First-principles data

ωB97M-V/SMD//B3LYP-D4 run on hydrolytic cleavage of the niobium–oxygen bond of the Nb2O5 model compound NbO(OH)2-ONbO(OH)2 by H3O⁺ in aqueous acid, 3 further explicit waters, etchant at 1 mol/L, hydrolysis (remark: this method missed its lab check; the metal has fewer neighbors than in many solids, so may react far more easily than its film; the metal may hold too few waters; ωB97M-V's barriers on metals are below measured ones; forms with a further bridge, which can be much lower, were left out) finished: Gibbs free energy of activation ΔG‡ at 25 °C for the greatest climb from the reactants or any previously reached minimum = 29.9 kJ/mol, decadic logarithm of the Eyring–Polanyi rate per bond in s⁻¹ at 25 °C with etchant at 1 mol dm⁻³ = 7.6
PBEsol on r2SCAN geometries run on RuTi (Pm-3m), Y diffusion by exchange with a vacancy, on Ti's site, paired with a vacancy of Ti (remark: the same calculation in r2SCAN missed its lab check; an upper bound) finished: diffusion activation energy at constant vacancy concentration = 2.47 eV
r²SCAN run on F_O defect in a-In-Ga-Zn-O with a cation ratio of In:Ga:Zn = 2:1:3 (remark: a learned potential made the glass; not checked against measurements; some of the neutral vacancies are shallow in r2SCAN, and may ionise in a larger cell) finished: standard deviation over sites of the Fermi level, counted upwards from the conduction band minimum, at which the ion takes two electrons and parts into a neutral O vacancy and a distant ion (charge +1) = 0.30 eV
B3LYP-D4/C-PCM with no outer waters run on aqueous [Ba(C3H3O4)(H2O)8]⁺, capped square antiprismatic, singlet, ligand bound by 1 carboxyl O, protonated at carboxyl O; ligand, in any protonation state: malonate finished: Ba–O coordination distance for the bound carboxyl group = 2.787 Å, shortest Ba–OH2 bond length = 2.828 Å, maximum Ba–O(water) bond length = 2.941 Å
PBEsol on HSE06 geometries run on ZrSiO4 (zirconium(IV) silicate) (I4_1/amd), Al–Al defect pair (Al_{Si}–Al_{Si}), charge -1, spin 1/2, about Cs symmetry, nucleus: O with 1 Si at 1.63 Å and 2 Zr at 2.13 to 2.32 Å, 2.79 Å from the atom with the most spin, mean of 2 alike (remark: this charge is never the stable one) finished: isotropic hyperfine parameter a for ¹⁷O = -2.59 MHz, anisotropic ¹⁷O hyperfine coupling constant b (A∥ = a + 2b) = -6.19 MHz, local spin population from Voronoi analysis = 0.038 electrons
r2SCAN with a full core hole run on amorphous-phase Ga2O3, O atom (neighbours Ga at 1.87 Å (which has 4 O), Ga at 1.97 Å (5 O), Ga at 1.99 Å (5 O)), defect-free, quenched sample 1, 1 eV broadening, energy scale calibrated to ZnO's measured peak (remark: not checked against measurements; a learned potential made the glass) finished: oxygen K-edge photoabsorption cross section at peak 1 of 3 = 1.11 Mb, oxygen K-edge photoabsorption cross section at peak 2 of 3 = 0.65 Mb, σ_peak (O K-edge XAS, peak 3 of 3) = 0.80 Mb
rev-vdW-DF2 run on bond-breaking step HCOOH* → CHOH* + O* on chlorine-precovered ruthenium (0001), 5.9 Cl nm⁻², 1.02 nm² cell (remark: not checked against measurements; an adsorbed state may be short-lived) finished: reaction energy with each species adsorbed separately = 0.16 eV
rev-vdW-DF2 run on vacancy of B beside O on N's site in free-standing monolayer h-BN (remark: the conduction band edge is a weakly bound state; such values missed their lab check) finished: charge-state transition level (−1/0) under the CBM = 2.51 eV